Computed values

Nb2CoSi2 (Immm, No. 71), (001) facet, outermost layer Nb, subsurface CoSi2
functional: DFT-r2SCAN
moment within spheres of topmost atoms (Co): 0.24 μB

Ta2O3(TeO3)2 (P21/c, No. 14), chlorine-for-oxygen substitution, on the 4e position, fractional coordinates 0.28, 0.07, 0.91
functional: DFT-HSE06
transition level above valence band (+1/-1): 3.82 eV
transition level below conduction band (+1/-1): 0.86 eV

Ba2Y2O5 (C2/m, No. 12), zirconium-for-yttrium substitution
functional: DFT-HSE06
transition level above valence band (+1/0): 4.31 eV
transition level below conduction band (+1/0): 0.04 eV

orthorhombic SrSnO3 (Pnma), F on O's site, site 4c at 0.49 0.25 0.57, in the growth that favours it most
functional: r2SCAN with HSE06 band edges
remark: further charges may be stable
formation energy with Fermi level in mid gap: -0.37 eV

Mg3TaRh4 (Pmmm, No. 47), (011) facet, outermost layer a half-occupied layer of MgRh, subsurface MgRh and TaRh
functional: DFT-r2SCAN
tensile surface stress averaged over directions: 1.2 N/m

hexagonal Mn3Sn (P63/mmc, No. 194), single tungsten impurity atom
functional: DFT-r2SCAN
remark: it replaces Mn
heat of solution at saturation: 0.85 eV
change of volume: 0.2 Å³ per solute atom
solute moment: 0.5 μB

MgB2O4 (magnesium metaborate) (C2/c, No. 15), (100) facet, outermost layer B, subsurface 2 O, from the bulk band edges
functional: DFT-r2SCAN
electron affinity: -0.58 eV

Zr2Fe3Si (P63/mmc, No. 194), single barium impurity atom
functional: DFT-r2SCAN
remark: it replaces Zr
heat of solution at saturation: 4.07 eV
change of volume: 11.4 Å³ per solute atom